First-principles data

Formula, Case, Functional, Remark, Result
β-ZrF₄(100) with one ZrF₄ adunit, "ligand transfer F* + TiCl4 → Cl* + TiFCl3, which hands Cl to the added Zr atom (originally bonded to 6 F; already with 1 Cl in place of as many F), 1.54 nm² cell", rev-vdW-DF2//r2SCAN+rVV10, r2SCAN+rVV10 missed its lab check on barriers; a higher saddle may lie on the way; a lower path may exist; the saddle may be that of another motion, activation energy from the initial state 0.18 eV; ETS relative to the separated reactants -0.48 eV; reverse barrier from the adsorbed products 0.12 eV; overall barrier including desorption (largest rise from any state to a later one) 0.76 eV
(011̄2) surface of α-AlF₃ at its pentacoordinate site, "ligand transfer F* + In(CH3)3 → CH3* + InF(CH3)2, which hands CH3 to a top Al atom (originally bonded to 5 F), 1.92 nm² cell", HSE06-D3(BJ)//r2SCAN+rVV10, r2SCAN+rVV10 missed its lab check on barriers; a lower path may exist, activation energy from the adsorbed state 0.55 eV; ETS relative to the separated reactants -1.19 eV; reverse barrier from the adsorbed products -0.01 eV; overall barrier including desorption (largest rise from any state to a later one) 3.27 eV
"aminated monoclinic HfO2(001), with 3.8 bridging NH2 and 3.8 bridging OH per nm²", "reaction N-H* + AlMe3 → N-AlMe2* + CH4 (first ligand exchange), 1.06 nm² cell", RPBE//r2SCAN+rVV10, r2SCAN+rVV10 missed its lab check on barriers, activation energy from the adsorbed state 0.98 eV; energy of the transition state with respect to the infinitely separated reactants 0.85 eV; reverse barrier from the adsorbed products 1.93 eV
β-Si₃N₄(0001) functionalized with 6.0 NH₂ and 6.0 NH per square nanometer, "reaction N-H* + AlH3(NMe3) → N-AlH2(NMe3)* + H2 (first ligand exchange), 1.50 nm² cell", r2SCAN+rVV10, this method missed its lab check on barriers, activation energy from the adsorbed state 1.12 eV; energy of the transition state with respect to the infinitely separated reactants 0.29 eV; reverse barrier from the adsorbed products 1.47 eV